Calculated properties

* low-cristobalite SiO2(101) with 4.9 single silanol groups per square nanometre, reaction O-WF5* + GeH4 → O-WHF4* + GeH3F (ligand swap with a co-reactant; following O-H* + WF6 → O-WF5* + HF; the grafted W is bonded to one O of the surface), lateral cell area of 1.63 nm²: transition-state theory on r2SCAN+rVV10 (remark: not checked against measurements; the products lie above the transition state) base-10 logarithm of the rate constant (s⁻¹) at 300 °C, with the adsorbed state as the initial state -1.1, base-10 logarithm of the rate constant (s⁻¹) at 400 °C, with the adsorbed state as the initial state 0.7
* InGaZnO4 quenched into the amorphous state at 3 K ps⁻¹, O atom (bonded to 1 In, 1 Ga and 1 Zn; 3.90 Å from the defect) at interstitial H (charge +1; as a hydroxyl; nearest metals Ga at 2.3 Å, Ga at 2.6 Å, In at 2.8 Å, In at 3.1 Å and In at 3.1 Å): LAK on r2SCAN geometries (remark: such values missed their lab check; a learned potential made the glass) NQCC C_Q for ¹⁷O 4.28 MHz